DFT results

Formula, Space group, Theory, Rms displacement along one axis at 298 K (Pd) [Å], Rms displacement along one axis at 298 K (Ge) [Å]
Pd21Ge8, I41/a, r2SCAN meta-GGA, 0.098, 0.093